DFT results

MnP4O12 (Pbcn) by r2SCAN+U => electron effective mass 13.00 electron masses
tetragonal Mg2NiRh2PdZn2 (P-4m2) by r2SCAN => states at the Fermi level 0.36 per eV per atom
tetragonal ZrNi4P2 (P42/mnm) by r2SCAN => shear modulus 90.1 GPa, Young's modulus 237 GPa, Poisson ratio 0.31, density 7.64 g/cm³, hydrostatic bulk modulus 212 GPa, universal anisotropy index 0.12
monoclinic CaMn(SO4)2 (C2/m) by r2SCAN+U => quadrupole coupling size (Mn) 27.1 MHz, highest NQR line (Mn) 7.90 MHz, field gradient Vzz (S) -0.82 ×10²¹ V/m², field gradient's asymmetry (S) 0.96, quadrupole coupling size (S) 1.38 MHz, highest NQR line (S) 0.789 MHz
monoclinic CaEu2Cu2O6 (C2/c) by r2SCAN+U => spin polarisation of current 100 %
tetragonal Hf4Ru5In (P4/mmm) by r2SCAN => field gradient Vzz (In) -4.89 ×10²¹ V/m², field gradient's asymmetry (In) 0.00, quadrupole coupling size (In) 91.3 MHz, highest NQR line (In) 15.2 MHz
DyCo(CN)6·4H2O (Cmcm) by r2SCAN+rVV10 => distance to the next valence band 0.00 eV
hexagonal Ca3PdSn3Ge2 (P-62m) by r2SCAN => unscreened plasma energy of free electrons 4.30 eV, least unscreened plasma energy over polarisations 3.57 eV, lowest plasmon 13.16 eV, plasmonic quality −ε1/ε2 at 633 nm 0.12, sunlight absorbed by an opaque piece 43 %, daylight through a 10 nm film 24 %
tetragonal MgInRhO4 (P4122) by r2SCAN => quadrupole coupling size (In) 68.5 MHz, highest NQR line (In) 10.9 MHz, field gradient Vzz (Rh) 1.52 ×10²¹ V/m², field gradient's asymmetry (Rh) 0.54
orthorhombic Fe4ZnAl (Cmcm) by r2SCAN => site moments (Zn) -0.07 μB, site moments (Al) -0.09 μB
monoclinic Y6ZnTe3Se2 (C2/m) by r2SCAN+rVV10 => permittivity at 633 nm (ε1) 1.9, permittivity at 633 nm (ε2) 7.3
rhombohedral Al6C3N2 (R-3m) by HSE06 => calculated band gap 0.40 eV
SmSI (R-3m) by r2SCAN+rVV10 => quadrupole coupling size (I) 49.3 MHz, highest NQR line (I) 14.8 MHz
tetragonal Ti5MnIr4 (P4/mmm) by r2SCAN => mean interband ε2 from 800 to 2500 nm 41
La5Y3 (Pmmm) by r2SCAN => plasma frequency 2.60 eV, rms Fermi velocity 2.77 ×10⁵ m/s, resistivity times mean free path 22.3 ×10⁻¹⁶ Ω m², lowest plasma frequency 1.82 eV, highest plasma frequency 3.02 eV, resistivity times mean free path along best axis 16.3 ×10⁻¹⁶ Ω m²
monoclinic La8NiRuRh2 (P2/m) by r2SCAN => resistivity times mean free path along worst axis 25.5 ×10⁻¹⁶ Ω m²